Calculations on magnesium zinc oxide (MgZnO2) (space group P3m1) (-1% biaxial strain in the (0001) plane) with PW91 yield a mean atomic volume of 12.2 Å3/atom. With GGA-PBE, we obtain for GaIn5P2Sb4 (space group Cm) (+1% biaxial strain in the (001) plane) a mean atomic volume of 32.4 Å3/atom.